Q: What does DFT (LDA) give for Cd3GaN [Pm-3m]?
A: The density of states within about 0.2 eV of the Fermi energy is 0.601 states/eV per atom.

Q: What does TPSS give for NbC [P63/mmc] (on the lattice of NbN)?
A: The density of states within about 0.2 eV of the Fermi energy is 0.707 states/eV per atom and the mean Fermi velocity ⟨vF⟩ is 4.099 10⁵ m/s.

Q: What does DFT-r2SCAN give for rhombohedral KTiSe2 [R3m] ((0001) in-plane biaxial strain of -4.5%)?
A: The density of states within about 0.2 eV of the Fermi energy is 0.338 states/eV per atom, the mean Fermi velocity ⟨vF⟩ is 2.770 10⁵ m/s, the spin polarization around the Fermi energy is 35.35 % and the largest local magnetic moment (spin contribution) is 0.742 Bohr magnetons.

Task: estimate the DFT-PBEsol result for Nb6PtAu [Pm-3].
Answer: density of states within about 0.2 eV of the Fermi energy 1.188 states/eV per atom

Q: What does rVV10 give for trigonal WMoN2 [P3m1]?
A: The density of states within about 0.2 eV of the Fermi energy is 0.706 states/eV per atom.

Q: What does revTPSS give for tetragonal TiNbNi4Al2 [P4/mmm] (constrained to the TiNbRu4Al2 lattice)?
A: The density of states within about 0.2 eV of the Fermi energy is 0.894 states/eV per atom.

Task: estimate the DFT-PBE result for tetragonal KCuCrN2 [P-4m2].
Answer: density of states within about 0.2 eV of the Fermi energy 0.301 states/eV per atom, spin polarization around the Fermi energy 96.74 % and largest local magnetic moment (spin contribution) 2.384 Bohr magnetons

Q: What does DFT-PBEsol give for a two-dimensional (2D) nanosheet of LaYTe6 (in-plane εxx = εyy = +0.75%)?
A: The density of states within about 0.2 eV of the Fermi energy is 0.259 states/eV per atom, the strain-induced change in total energy is 1.651 meV/atom and the average in-plane stress (tensile positive) is 1.390 N/m.

Q: What does DFT-PBE give for rhombohedral Si5Ge4Sn [R3m]?
A: The density of states within about 0.2 eV of the Fermi energy is 0.083 states/eV per atom.

Q: What does DFT-PBE give for CuPt-type PdAg?
A: The density of states within about 0.2 eV of the Fermi energy is 0.493 states/eV per atom and the mean Fermi velocity ⟨vF⟩ is 6.367 10⁵ m/s.

Task: estimate the DFT (LDA) result for Zr5C2N3 [R-3m] (+1.2% biaxial strain in the (0001) plane).
Answer: density of states within about 0.2 eV of the Fermi energy 0.249 states/eV per atom

Q: What does DFT-PBEsol give for TiTa2Ge2Si4 [C2]?
A: The density of states within about 0.2 eV of the Fermi energy is 0.256 states/eV per atom.

Task: estimate the DFT-PBE result for trigonal SnGeSi [P3m1] (uniaxial strain ε = -2.4% along [0001]).
Answer: density of states within about 0.2 eV of the Fermi energy 0.047 states/eV per atom, strain-induced change in total energy 5.655 meV/atom and σ_uniaxial (tensile > 0) -2.760 GPa

Task: estimate the DFT-r2SCAN result for YNi2Si2 [I4/mmm] (-2% uniaxial strain along [001]).
Answer: density of states within about 0.2 eV of the Fermi energy 0.535 states/eV per atom

Task: estimate the rSCAN result for cubic Mn3NiN (manganese nickel nitride) [Pm-3m].
Answer: density of states within about 0.2 eV of the Fermi energy 1.228 states/eV per atom

Q: What does DFT (LDA) give for orthorhombic Ta2VSi6 [C222]?
A: The density of states within about 0.2 eV of the Fermi energy is 0.403 states/eV per atom.

Q: What does SCAN give for NbAs [Fm-3m]?
A: The density of states within about 0.2 eV of the Fermi energy is 0.848 states/eV per atom and the mean Fermi velocity ⟨vF⟩ is 5.805 10⁵ m/s.

Q: What does DFT-PBE give for orthorhombic B3AlP2Sb2 [Amm2]?
A: The density of states within about 0.2 eV of the Fermi energy is 0.167 states/eV per atom.

Q: What does DFT (LDA) give for tetragonal LaIrGe3 [I4mm] (under an applied pressure of 4 GPa)?
A: The density of states within about 0.2 eV of the Fermi energy is 0.303 states/eV per atom.

Q: What does PBEsol+D3(BJ) give for zinc blende gallium bismuthide (uniaxial strain ε = -1.6% along [001]) (remark: doubtful: the k-mesh, or the interpolation on it, may be too coarse)?
A: The density of states within about 0.2 eV of the Fermi energy is 0.085 states/eV per atom.

Task: estimate the DFT (LDA) result for cubic LiAg2Ge [Fm-3m].
Answer: density of states within about 0.2 eV of the Fermi energy 0.234 states/eV per atom and mean Fermi velocity ⟨vF⟩ 10.73 10⁵ m/s

Q: What does DFT-PBEsol give for monoclinic Ti2SiGe [P2/m] ((001) in-plane biaxial strain of +1.5%)?
A: The density of states within about 0.2 eV of the Fermi energy is 0.569 states/eV per atom, the strain-induced change in total energy is 5.364 meV/atom and the mean in-plane stress σ∥ (positive = tensile) is 3.756 GPa.

Task: estimate the DFT-PBEsol result for Li2AuSn [F-43m].
Answer: density of states within about 0.2 eV of the Fermi energy 0.251 states/eV per atom, mean Fermi velocity ⟨vF⟩ 10.51 10⁵ m/s, G_Hill 28.60 GPa, Young's modulus (Voigt–Reuss–Hill average) 74.97 GPa, elastic stiffness constant C11 80.50 GPa and elastic stiffness constant C12 58.71 GPa

Task: estimate the DFT-r2SCAN result for tetragonal Nb2Cr2CN [P4mm] ((001)-plane biaxial strain: -2.25%, cell clamped out of plane).
Answer: density of states within about 0.2 eV of the Fermi energy 0.345 states/eV per atom, strain-induced change in total energy 29.56 meV/atom and mean in-plane stress σ∥ (positive = tensile) -19.73 GPa

Q: What does WC give for hexagonal PbTaTe3 [P6_3/mmc] (under an applied pressure of 3 GPa)?
A: The density of states within about 0.2 eV of the Fermi energy is 0.532 states/eV per atom.

Q: What does DFT-PBE give for orthorhombic Fe2Co3Ni3 [Pmmm]?
A: The density of states within about 0.2 eV of the Fermi energy is 0.845 states/eV per atom, the spin polarization around the Fermi energy is -63.39 % and the largest local magnetic moment (spin contribution) is 2.706 Bohr magnetons.

Q: What does r²SCAN+SOC give for LaIrSi3 [I4mm] (-1% biaxial strain in the (001) plane)?
A: The density of states within about 0.2 eV of the Fermi energy is 0.283 states/eV per atom, the strain-induced change in total energy is 2.723 meV/atom and the mean in-plane stress σ∥ (positive = tensile) is -2.415 GPa.

Task: estimate the r²SCAN+D3(BJ)-ATM result for hexagonal Cu3Sn [P6_3/mmc] (uniaxial strain ε = +3% along [1-100]).
Answer: density of states within about 0.2 eV of the Fermi energy 0.266 states/eV per atom and σ_uniaxial (tensile > 0) 2.352 GPa

Q: What does optB86b-vdW give for monoclinic PtNi3Ge4 [Pm]?
A: The density of states within about 0.2 eV of the Fermi energy is 0.313 states/eV per atom.

Q: What does WC give for L12 AuCu3 [Pm-3m]?
A: The density of states within about 0.2 eV of the Fermi energy is 0.255 states/eV per atom.

Task: estimate the AM05 result for tetragonal BaNi2GeSn [I4mm] (uniaxial strain ε = +2% along [110]).
Answer: density of states within about 0.2 eV of the Fermi energy 0.672 states/eV per atom

Task: estimate the DFT-PBE result for monoclinic Co4NbZrSi4 [C2/m].
Answer: density of states within about 0.2 eV of the Fermi energy 0.488 states/eV per atom